compound & space group & case & functional & remark & formation energy from the elements [eV/atom] \\
\hline
Hf2ZrGeSe8 & #65 & - & PBEsol & - & -0.86 \\
CsRb$_2$AsO$_4$ & No. 121 & - & vdW-DF-cx & - & -1.76 \\
ordered Zr$_{1.5}$Ti$_{0.5}$CGa & No. 156 & - & PET-MAD-S 1.6 (machine-learned potential) & - & -0.84 \\
AuCu3Sn4 & P-3m1 & - & r2SCAN & - & -0.04 \\
ZnB2O4 & I4/m & - & RPA@r2SCAN & - & -2.21 \\
Hf4Cr2IrRh & P4/mmm & - & PBEsol & - & -0.45 \\
NiAlPb & No. 216 & - & RPA@r2SCAN & - & -0.09 \\
TiPtS$_4$ & No. 10 & - & vdW-DF-C09 & doubtful: it includes the strain energy of another functional's geometry & -0.98 \\
VMn3Te8 & R-3m & - & MACE-MPA-0 (machine-learned potential) & doubtful: it includes the strain energy of another functional's geometry & -0.27 \\
WAu$_3$Ni & No. 15 & - & PET-OMat-S (machine-learned potential) & - & 0.29 \\
C$_2$H$_4$Bi$_4$ & No. 9 & - & PBEsol+D3 & doubtful: it includes the strain energy of another functional's geometry & 0.32 \\
Ce$_2$MoO$_6$ & No. 121 & - & HSE06 & doubtful: it includes the strain energy of another functional's geometry & -3.07 \\
Mo2V2STe7 & P3m1 & - & r2SCAN+D3(BJ) & - & -0.43 \\
TiNbAl$_6$ & No. 65 & - & OFR2 & doubtful: it includes the strain energy of another functional's geometry & -0.43 \\
InAl$_4$NP$_4$ & No. 160 & - & PET-OMat-S (machine-learned potential) & - & -0.47 \\
LiLa$_2$O$_3$H & No. 71 & - & WC & - & -2.73 \\
C$_9$H$_7$As$_3$ & No. 2 & - & rVV10 & - & 0.30 \\
Na$_3$FeAs$_2$ & No. 72 & - & PBE & - & -0.33 \\
Eu3ScPt4 & P4/mmm & - & PET-OMat-S (machine-learned potential) & - & -0.99 \\
BaSrAu$_3$Al$_4$As & No. 25 & - & r2SCAN+SOC & - & -0.69 \\
AgAlSTe & No. 24 & - & PBEsol & - & -0.49 \\
ordered Sn$_{0.2}$Ge$_{0.8}$Se$_{0.8}$Te$_{0.2}$ & No. 160 & - & rev-vdW-DF2 & - & -0.25 \\
BaSn$_2$Te$_3$ & No. 164 & - & LDA & doubtful: it includes the strain energy of another functional's geometry & -0.70 \\
Ta2AsP & Imm2 & Imm2 order with 17% unlike pairs & LDA & doubtful: it includes the strain energy of another functional's geometry & -0.79 \\